Within DFT-PBEsol, neutral V(Zn) (site 2 of 3) in Mg2Zn3S2Te3 [Cm, monoclinic] (30-atom cell, from the pure elements) is found to have a formation energy of 2.35 eV.

Within r2SCAN+SOC, a neutral Sc interstitial in Sc4SbTe3 [Cmmm] (32-atom cell, from the pure elements) (remark: doubtful: it includes the strain energy of another functional's geometry) is found to have a formation energy of 3.09 eV.

Within DFT-HSE06, a neutral S-on-Tl antisite in Cu4TlS3 [P4/mmm] (32-atom cell, from the pure elements) (remark: doubtful: it includes the strain energy of another functional's geometry) is found to have a formation energy of 2.34 eV.

Within DFT-r2SCAN, a neutral Ru-on-In antisite (14-fold site) in YRuIn3 [Pm-3m] (30-atom cell, from the pure elements) (remark: doubtful) is found to have a formation energy of 1.56 eV.